HSE06 run on V-on-Si substitutional center near the interface of SiO2 with the polar basal planes of 4H-SiC, 1.3 Å deep in 4H-SiC from interface 2, SiO2 on the (000-1) C face, 4-fold C-coordinated site (remark: one site in one model; one charge is only metastable; includes a wider rearrangement of the stack; not converged with the cell's size; includes rebonding) finished: vertical level above valence band of 4H-SiC (charge -2 to -1) = 1.57 eV, relaxation energy after the vertical transition (charge -2 to -1) = 1.89 eV, mass-weighted displacement ΔQ between the charge states (-1/-2) = 12.2 amu^½ Å
HSE06 run on C at an interstitial site near the interface between (0001)-oriented 4H-SiC and its Al2O3 overlayer, 0.5 Å into a-Al2O3 from interface 2 (C-face 4H-SiC(000-1)/Al2O3), coordinated by 1 C and 3 Si in charge state +2, by 2 Al, 1 C and 1 Si in charge state -4 (remark: one site in one model; one charge is only metastable; the glass itself may hold the carrier; includes a wider rearrangement of the stack; involves a charge that breaks a bond of the interface's own; the defect moves or rebonds away from this site; not converged with the cell's size; this method missed its lab check; includes rebonding) finished: vertical level above valence band of 4H-SiC (charge -4 to -3) = 2.04 eV, relaxation energy after the vertical transition (charge -4 to -3) = 1.03 eV, mass-weighted displacement ΔQ between the charge states (-3/-4) = 13.6 amu^½ Å